DFT results

Crystal	Symmetry	Case	Method	Remark	Result
KCO2H	Cmcm	(100) biaxial strain, ε = +2%	HSE06	-	calculated band gap 6.15 eV
lead tin selenide Pb7SnSe8	Fm-3m	(001) biaxial strain, ε = -0.5%	GFN1-xTB (tight binding)	-	energy relative to the unstrained cell 1.179 meV/atom; mean in-plane stress, positive in tension -1.503 GPa
strontium titanium vanadium oxide SrTiV2O8	P-3m1	-	r²SCAN	doubtful	hole mass (harmonic mean over directions) 2.077 m_e
Cr2Ru3Ga	P4/mmm	-	SevenNet-0 (machine-learned potential)	-	shear modulus (Hill average) 50.41 GPa; Young's modulus (Hill average) 141.5 GPa; elastic constant C11 298.3 GPa; elastic constant C12 206.0 GPa; elastic constant C13 216.8 GPa; elastic constant C33 338.8 GPa
LaIn3 intermetallic	Pm-3m	-	PET-MAD-S 1.6 (machine-learned potential)	without LO-TO splitting	highest zone-center phonon 128 cm⁻¹
barium tantalum platinum silicide Ba2TaPt4Si3	P-4m2	-	PET-OMat-S (machine-learned potential)	-	shear modulus (Hill average) 32.74 GPa; Young's modulus (Hill average) 87.82 GPa; elastic constant C11 151.3 GPa; elastic constant C12 55.05 GPa; elastic constant C13 78.41 GPa; elastic constant C33 107.5 GPa
Ta4Rh	I4/m	-1.5% biaxial strain in the (001) plane	r²SCAN	-	lattice constant a 7.075 Å; lattice constant c 3.378 Å; density 16.24 g/cm³; mean distance to the nearest neighbour 2.794 Å; shortest distance from Ta to its first shell of neighbours 2.794 Å; longest distance from Ta to its first shell of neighbours 2.812 Å
delafossite YCuO2	R-3m	+1.2% biaxial strain in the (10-10) plane	PBEsol	-	energy relative to the unstrained cell 3.102 meV/atom; mean in-plane stress, positive in tension 3.062 GPa
TaCaNO2	P4mm	-	SCAN	doubtful	hole mass (harmonic mean over directions) 0.776 m_e
C5H11NO5	Cc	6 GPa	TASK	-	calculated band gap 5.92 eV
cesium barium zinc telluride Cs2BaZn2Te4	C2/m	-	BEEF-vdW	-	volume 41.8 Å³ per atom
copper aluminum telluride (CuAlTe2)	Ama2	-	HSE06	-	formation energy -0.47 eV per atom
Hg4Zn4SeSTe6	P1	+1.2% biaxial strain in the (001) plane	PET-OMat-S (machine-learned potential)	-	energy relative to the unstrained cell 1.761 meV/atom; mean in-plane stress, positive in tension 0.778 GPa
Pt6AlIn intermetallic	P4/mmm	P4/mmm-ordered, unlike-pair fraction 33%	PET-MAD-S 1.6 (machine-learned potential)	-	energy relative to the Fm-3m order -18.72 meV/atom
PbSn2ZnS4	Pmm2	-	SevenNet-0 (machine-learned potential)	without LO-TO splitting	highest zone-center phonon 278 cm⁻¹
Zr5WZn2 intermetallic	I4/mmm	(110) biaxial strain, ε = -1%	r²SCAN	-	lattice constant a 4.900 Å; lattice constant c 12.99 Å; density 8.209 g/cm³; mean distance to the nearest neighbour 2.930 Å; shortest distance from Zn to its first shell of neighbours 2.922 Å; longest distance from Zn to its first shell of neighbours 3.513 Å
Hf5Ir intermetallic	Cmmm	4 GPa	PET-OMAD-S (machine-learned potential)	-	volume 18.8 Å³ per atom
AgIn5 intermetallic	Cmmm	-	TM	-	density of states within about 0.2 eV of the Fermi level 0.431 states/eV per atom
copper niobium oxide CuNbO3	P21/c	(100) biaxial strain, ε = +1.6%	MACE-MPA-0 (machine-learned potential)	-	energy relative to the unstrained cell 3.008 meV/atom; mean in-plane stress, positive in tension 2.565 GPa
GeSiO4	P-421m	-0.8% biaxial strain in the (100) plane	PBEsol	-	volume 8.6 Å³ per atom
TaNbW2	Pmmm	-	vdW-DF-cx	-	calculated band gap 0.00 eV
molybdenum zinc oxide MoZnO2	R-3m	-	PBEsol+DMFT	-	largest lasting moment of a d shell in the paramagnet 0.119 μB; largest instantaneous moment of a d shell 1.641 μB; mass enhancement of the quasiparticles 1.118
C18H14O2Se2	P-1	+3% biaxial strain parallel to (001), zero out-of-plane strain	r2SCAN+D4	-	energy relative to the unstrained cell 1.669 meV/atom; mean in-plane stress, positive in tension 0.710 GPa
barium tin oxide Ba3SnO5	P-43m	-	r²SCAN	-	electron effective mass 0.45 electron masses